First-principles data

formula	case	theory	remark	result
amorphous SiO₂ film surface with an areal OH density of 4.1/nm²	reaction O-H* + MoO2Cl2 → O-MoO2Cl* + HCl at a full inhibitor layer of ethanol (bound by EtOH + OH* → C2H5O* + H2O; 3.4 per nm²), surface cell area 1.45 nm², p = 10 Pa	transition-state theory on optB88-vdW//r²SCAN+rVV10	not checked against measurements; one patch of a glass that a learned potential made; the slab has a lower form; with estimated vibrations	log10 of the net rate per site in s⁻¹ at 250 °C, ignoring competing reactions -6.2; log10 of the net rate per site in s⁻¹ at 400 °C, ignoring competing reactions -5.1; log10 of the net rate per site in s⁻¹ at 550 °C, ignoring competing reactions -4.3
a-Si₃N₄ slab terminated by NH₂ (4.3 nm⁻²) and NH (4.3 nm⁻²)	reaction [CHO2]* + Mo(CO)6 → [CHO2]Mo(CO)5* + CO at a full inhibitor layer of HCOOH (bound by HCOOH + NH2* → CHO2* + NH3; 4.3 per nm²), surface cell area 1.16 nm², p = 10 Pa	transition-state theory on HSE06-D3(BJ)//r²SCAN+rVV10	not checked against measurements; an unconfirmed saddle; its edge-sharing tetrahedra may be unusually reactive; one patch of a glass that a learned potential made; the separated products may be too high; the slab has a lower form; with estimated vibrations	log10 of the net rate per site in s⁻¹ at 150 °C, ignoring competing reactions -10.2; log10 of the net rate per site in s⁻¹ at 250 °C, ignoring competing reactions -8.2; log10 of the net rate per site in s⁻¹ at 350 °C, ignoring competing reactions -6.8
bare W(110)	reaction Hf(NEtMe)4 → C12H31HfN4* + H* (by C-H scission; Hf(NEtMe)4 = tetrakis(ethylmethylamido)hafnium) at a full inhibitor layer of 3-hexyne (bound by hexyne → C6H9* + ½ H2; 3.4 per nm²), 1.48 nm² cell, gas at 10 Pa	transition-state theory on rev-vdW-DF2//r²SCAN+rVV10	not checked against measurements; assumes that the H is carried off; with estimated vibrations	log10 of the net rate per site in s⁻¹ at 150 °C, ignoring competing reactions -23.1; log10 of the net rate per site in s⁻¹ at 250 °C, ignoring competing reactions -20.1; log10 of the net rate per site in s⁻¹ at 350 °C, ignoring competing reactions -18.0
bare Ru(0001) surface	reaction BuNH2 → C4H10N* + H* (by N-H scission; BuNH2 = butylamine), surface cell area 1.01 nm², p = 10 Pa	transition-state theory on rev-vdW-DF2//r²SCAN+rVV10	this method missed its lab check on sticking probabilities; assumes that the H is carried off; with estimated vibrations	log10 of the net rate per site in s⁻¹ at 150 °C, ignoring competing reactions 0.3; log10 of the net rate per site in s⁻¹ at 250 °C, ignoring competing reactions 2.6; log10 of the net rate per site in s⁻¹ at 350 °C, ignoring competing reactions 2.9; log10 of the net rate per site in s⁻¹ at 450 °C, ignoring competing reactions 2.5
amorphous Al₂O₃ film surface with an areal OH density of 7.2/nm²	reaction O-[C4H12NSi]* + MoCp2H2 → O-MoH(C5H5)2* + [C4H12NSi]H (MoCp2H2 = bis(cyclopentadienyl)dihydridomolybdenum) at a full inhibitor layer of bis(dimethylamino)dimethylsilane (bound by SiMe2(NMe2)2 + H* → SiC4H12N* + C2H7N; 1.8 per nm²), less one molecule per cell,, surface cell area 1.11 nm², p = 10 Pa	transition-state theory on optB88-vdW//r²SCAN+rVV10	not checked against measurements; from a constrained structure, not a true saddle; one patch of a glass that a learned potential made; the slab has a lower form; with estimated vibrations	log10 of the net rate per site in s⁻¹ at 150 °C, ignoring competing reactions -23.6; log10 of the net rate per site in s⁻¹ at 250 °C, ignoring competing reactions -18.3; log10 of the net rate per site in s⁻¹ at 350 °C, ignoring competing reactions -15.6